Calculated properties

DFT (r2SCAN) gives CsCu2Se2 in I4/mmm a cesium electric field gradient (V$_{zz}$) of -6.53 ×10²¹ V/m², an asymmetry parameter η of the Cs EFG tensor of 0.00, a size of the Cs NMR quadrupolar coupling C$_{Q}$ of 0.542 MHz, a highest NQR transition frequency for Cs of 0.116 MHz, a copper electric field gradient (V$_{zz}$) of 2.78 ×10²¹ V/m² and an asymmetry parameter η of the Cu EFG tensor of 0.00.
DFT (r2SCAN) predicts that Sc2C in P63/mmc has a scandium electric field gradient (V$_{zz}$) of 1.30 ×10²¹ V/m², an asymmetry parameter η of the Sc EFG tensor of 0.00, a size of the Sc NMR quadrupolar coupling C$_{Q}$ of 6.93 MHz, a highest NQR transition frequency for Sc of 1.49 MHz, a carbon electric field gradient (V$_{zz}$) of 0.53 ×10²¹ V/m² and an asymmetry parameter η of the C EFG tensor of 0.00.
DFT (r2SCAN) gives tetragonal Hf$_{4}$RhZn$_{3}$ in No. 123 a rhodium electric field gradient (V$_{zz}$) of -6.34 ×10²¹ V/m² and an asymmetry parameter η of the Rh EFG tensor of 0.00.
r2SCAN+rVV10 predicts that triclinic C$_{15}$H$_{12}$BrN$_{3}$O in No. 2 has an oxygen electric field gradient (V$_{zz}$) of -18.0 ×10²¹ V/m², an asymmetry parameter η of the O EFG tensor of 0.31, a size of the O NMR quadrupolar coupling C$_{Q}$ of 11.1 MHz, a highest NQR transition frequency for O of 3.28 MHz, a bromine electric field gradient (V$_{zz}$) of 71.9 ×10²¹ V/m² and an asymmetry parameter η of the Br EFG tensor of 0.11.
DFT (r2SCAN) predicts that monoclinic Ni$_{5}$Cu$_{5}$Zn$_{2}$ in No. 12 has a zinc electric field gradient (V$_{zz}$) of 1.30 ×10²¹ V/m², an asymmetry parameter η of the Zn EFG tensor of 0.74, a size of the Zn NMR quadrupolar coupling C$_{Q}$ of 3.82 MHz and a highest NQR transition frequency for Zn of 1.06 MHz.
r2SCAN+rVV10 gives monoclinic Ba<sub>2</sub>Se<sub>6</sub>Tl<sub>2</sub>U in #12 a thallium electric field gradient (V$_{zz}$) of -4.42 ×10²¹ V/m², an asymmetry parameter η of the Tl EFG tensor of 0.92, a barium electric field gradient (V$_{zz}$) of 6.00 ×10²¹ V/m², an asymmetry parameter η of the Ba EFG tensor of 0.24, a size of the Ba NMR quadrupolar coupling C$_{Q}$ of 34.3 MHz and a highest NQR transition frequency for Ba of 17.3 MHz.
r2SCAN+rVV10 predicts that Rb3KAg2Sb2 in Pm has a potassium electric field gradient (V$_{zz}$) of -0.70 ×10²¹ V/m², an asymmetry parameter η of the K EFG tensor of 0.88, a size of the K NMR quadrupolar coupling C$_{Q}$ of 1.02 MHz, a highest NQR transition frequency for K of 0.574 MHz, a silver electric field gradient (V$_{zz}$) of -18.9 ×10²¹ V/m² and an asymmetry parameter η of the Ag EFG tensor of 0.10.
r2SCAN+rVV10 predicts that tetragonal Cs$_{2}$KMg$_{2}$I$_{7}$ in No. 139 has a cesium electric field gradient (V$_{zz}$) of -1.01 ×10²¹ V/m², an asymmetry parameter η of the Cs EFG tensor of 0.00, a size of the Cs NMR quadrupolar coupling C$_{Q}$ of 0.084 MHz, a highest NQR transition frequency for Cs of 0.018 MHz, a potassium electric field gradient (V$_{zz}$) of 0.109 ×10²¹ V/m² and an asymmetry parameter η of the K EFG tensor of 0.00.
DFT (r2SCAN) predicts that Nb2MoSn in P42/mmc has a niobium electric field gradient (V$_{zz}$) of 6.17 ×10²¹ V/m², an asymmetry parameter η of the Nb EFG tensor of 0.17, a size of the Nb NMR quadrupolar coupling C$_{Q}$ of 47.7 MHz, a highest NQR transition frequency for Nb of 7.94 MHz, a molybdenum electric field gradient (V$_{zz}$) of 1.58 ×10²¹ V/m² and an asymmetry parameter η of the Mo EFG tensor of 0.00.
DFT (r2SCAN) gives orthorhombic Ru$_{3}$B in No. 63 a boron electric field gradient (V$_{zz}$) of -0.33 ×10²¹ V/m², an asymmetry parameter η of the B EFG tensor of 0.62, a size of the B NMR quadrupolar coupling C$_{Q}$ of 0.320 MHz and a highest NQR transition frequency for B of 0.170 MHz.
DFT (r2SCAN) gives monoclinic Sc$_{4}$Ni$_{2}$Zn$_{5}$ in No. 10 a nickel electric field gradient (V$_{zz}$) of 6.91 ×10²¹ V/m², an asymmetry parameter η of the Ni EFG tensor of 0.24, a size of the Ni NMR quadrupolar coupling C$_{Q}$ of 27.1 MHz and a highest NQR transition frequency for Ni of 13.7 MHz.
DFT (r2SCAN) gives tetragonal LaNiCuGaSn in No. 129 a gallium electric field gradient (V$_{zz}$) of -1.27 ×10²¹ V/m², an asymmetry parameter η of the Ga EFG tensor of 0.00, a size of the Ga NMR quadrupolar coupling C$_{Q}$ of 5.23 MHz, a highest NQR transition frequency for Ga of 2.62 MHz, a tin electric field gradient (V$_{zz}$) of -14.3 ×10²¹ V/m² and an asymmetry parameter η of the Sn EFG tensor of 0.00.